Calculated properties

DFT-r2SCAN gives Mn3Fe2Co2 (space group Fmmm) (under 6 GPa) (remark: doubtful: the run may have ended in a false, metastable or unconverged electronic or spin state) a net moment of 2.08 μB per atom.

PBEsol+SOC gives EuPd3B (space group Pm-3m) a net moment of 1.33 μB per atom.

DFT (LDA) predicts that CoNiCu2 (space group P-6m2) has a net moment of 0.43 μB per atom.

LAK predicts that Ba2CoZnO2S2 (space group P3m1) (+3.6% biaxial strain in the (0001) plane, other dimensions held) has a net moment of 0.38 μB per atom.

DFT-HSE06 gives Cr4InTe8 (space group F-43m) (collinear uudd ordering) a net moment of 0.00 μB per atom.

AM05 gives HfFeRhIn (space group F-43m) (fixed HfFeRhAl cell) a net moment of 0.00 μB per atom.

DFT-r2SCAN predicts that Rb2MnBr4 (space group Fmmm) (-2% axial strain in the [001] direction) has a net moment of 0.00 μB per atom.

DFT-HSE06 gives VAu3 (space group Pm-3m) (fixed VRh3 cell) a net moment of 0.96 μB per atom.

M06-SX predicts that Pb2CoSbO6 (space group Fm-3m) (remark: doubtful: the cells may be in different spin or electronic states, so their differences needn't come from the stated change) has a net moment of 0.40 μB per atom.

HSE06+D3(BJ) predicts that HfTiVSe6 (space group Cm) has a net moment of 0.17 μB per atom.

DFT-r2SCAN predicts that U2Cu4P5 (space group I4/mmm) has a net moment of 0.36 μB per atom.

MGGAC predicts that Ta2CrGe3C6 (space group P3m1) (on the lattice of Ta2TiGe3C6) has a net moment of 0.22 μB per atom.

DFT-PBEsol predicts that Fe7Pt (space group Cmmm) ((010) biaxial strain, ε = +1%) has a net moment of 2.09 μB per atom.

DFT-PBEsol predicts that Ca2Fe2Cu (space group Immm) (remark: not the ground state) has a net moment of 0.85 μB per atom.

WC gives Mn4NiIn5 (space group P4/mmm) a net moment of 1.32 μB per atom.

DFT (LDA) predicts that Ti3Co3IrAl (space group C2221) (remark: doubtful: the smearing may have much effect on the result) has a net moment of 0.19 μB per atom.